DFT results

O interstitial close to the Ge(001)/HfO₂ interface, 0.5 Å into the Ge from interface 1, the upper (001) face of Ge against HfO2, bonded to 2 Ge at charge +2, bonded to 1 Ge + 1 Hf at charge -2 by HSE06 (remark: one site in one model; one charge is only metastable; includes a wider rearrangement of the stack; the defect moves or rebonds away from this site; not converged with the cell's size; its depth differs with its charge; this method missed its lab check; includes rebonding) → ΔQ between the relaxed geometries of charge states 0 and -2 30.4 amu^½ Å
rutile stannic oxide, Si_Sn, net spin 1 μB at charge +1 and 0 μB at charge 0 by HSE06 → mass-weighted atomic displacement between the relaxed +1 and 0 charge states 3.17 amu^½ Å, peak atomic displacement for the +1/0 charge-state pair 0.24 Å
zinc-blende ZnS, Ti_Zn, net spin 1 μB at charge +1 and 2 μB at charge 0 by HISS → mass-weighted atomic displacement between the relaxed +1 and 0 charge states 1.73 amu^½ Å, peak atomic displacement for the +1/0 charge-state pair 0.09 Å
monoclinic HfO2 (space group P21/c), Si on Hf's site next to W on Hf's site, net spin 1 μB at charge +1 and 2 μB at charge 0, in a metastable form at charge 0 by DD-r2SCAN → mass-weighted atomic displacement between the relaxed +1 and 0 charge states 1.81 amu^½ Å, peak atomic displacement for the +1/0 charge-state pair 0.16 Å
α-quartz SiO2 (space group P3221), As on Si's site next to C on O's site, net spin 1 μB at charge +2 and 0 μB at charge +1 by HSE06 (remark: it has rearranged away from the named sites; the same atoms are lower as another defect) → mass-weighted atomic displacement between the relaxed +2 and +1 charge states 2.81 amu^½ Å, peak atomic displacement for the +2/+1 charge-state pair 0.21 Å
anatase TiO2 (space group I41/amd), vanadium (V, which isn't a vacancy) on Ti's site, net spin 1 μB at charge 0 and 2 μB at charge -1 by HISS → mass-weighted atomic displacement between the relaxed 0 and -1 charge states 1.53 amu^½ Å, peak atomic displacement for the 0/-1 charge-state pair 0.12 Å
alpha-Al2O3 (space group R-3c), N on O's site next to a vacancy of O, net spin 1 μB at charge +2 and 0 μB at charge +1, in a metastable form at charge +1 by HSE06 → mass-weighted atomic displacement between the relaxed +2 and +1 charge states 1.64 amu^½ Å, peak atomic displacement for the +2/+1 charge-state pair 0.15 Å
interstitial H near the interface of Si3N4 on the polar faces of GaN, 4.9 Å into the GaN from interface 2, the N face, (000-1), of GaN against Si3N4, bonded to 1 N at charge +1, bonded to 3 Ga at charge -1 by HSE06 (remark: one site in one model; one charge is only metastable; this method missed its lab check; includes rebonding) → ΔQ between the relaxed geometries of charge states +1 and 0 7.4 amu^½ Å
Ga vacancy near the interface of Si₃N₄ on polar Al₀.₂₅Ga₀.₇₅N, 0.7 Å into the Al0.25Ga0.75N from interface 1, the metal face, (0001), of Al0.25Ga0.75N against Si3N4, at a site bonded to 4 N by HSE06 (remark: one site in one model; includes a wider rearrangement of the stack; this method missed its lab check; includes rebonding) → ΔQ between the relaxed geometries of charge states +1 and -1 12.2 amu^½ Å
2H-molybdenum(IV) sulfide, Ti_Mo, net spin 1 μB at charge -1 and 0 μB at charge -2 by DD-r2SCAN (remark: an unsure charge correction) → mass-weighted atomic displacement between the relaxed -1 and -2 charge states 0.41 amu^½ Å, peak atomic displacement for the -1/-2 charge-state pair 0.02 Å
interstitial H defect in the near-interface region of an amorphous Al₂O₃/bixbyite In₂O₃(001) stack, 7.3 Å into the bixbyite In2O3 from interface 1, bonded to 1 O at charge +1, bonded to 2 In at charge -1 by HSE06 (remark: one site in one model; one charge is only metastable; its depth differs with its charge; this method missed its lab check; includes rebonding) → ΔQ between the relaxed geometries of charge states +1 and -1 9.0 amu^½ Å
β-gallia, Mg_Ga-Vac_Ga pair, on the Ga site with 4 O neighbours at a mean 1.84 Å and the Ga site with 4 O neighbours at a mean 1.84 Å, net spin 2 μB at charge +2 and 1 μB at charge +1 by HISS (remark: the same atoms are lower as another defect) → mass-weighted atomic displacement between the relaxed +2 and +1 charge states 2.73 amu^½ Å, peak atomic displacement for the +2/+1 charge-state pair 0.14 Å
periclase (magnesia), Cu_Mg, net spin 1 μB at charge 0 and 0 μB at charge -1 by r2SCAN → mass-weighted atomic displacement between the relaxed 0 and -1 charge states 1.39 amu^½ Å, peak atomic displacement for the 0/-1 charge-state pair 0.19 Å
wurtzite aluminium nitride, K_Al, net spin 0 μB at charge +2 and 1 μB at charge +1 by HSE06 (remark: the spin is unsure; may be a broken-symmetry spin state) → mass-weighted atomic displacement between the relaxed +2 and +1 charge states 1.21 amu^½ Å, peak atomic displacement for the +2/+1 charge-state pair 0.10 Å
cubic diamond (carbon), Si_C-Vac_C pair, net spin 1 μB at charge -1 and 0 μB at charge -2 by HSE06 → mass-weighted atomic displacement between the relaxed -1 and -2 charge states 0.26 amu^½ Å, peak atomic displacement for the -1/-2 charge-state pair 0.04 Å
indium gallium zinc oxide (InGaZnO₄) (space group #10), N_O-Zn_Ga pair, with its cations ordered, on the O site with 2 Ga + 2 Zn neighbours at a mean 1.99 Å, net spin 2 μB at charge 0 and 1 μB at charge -1, in a metastable form at charge -1 by r2SCAN (remark: one charge is never the lowest (negative U); the pair isn't bound at some charges) → mass-weighted atomic displacement between the relaxed 0 and -1 charge states 1.64 amu^½ Å, peak atomic displacement for the 0/-1 charge-state pair 0.10 Å